First-principles data

Task: estimate the DFT (PBE) result for beta-silver cadmium iodide (I4̄, tetragonal).
Answer: E_f -0.42 eV per atom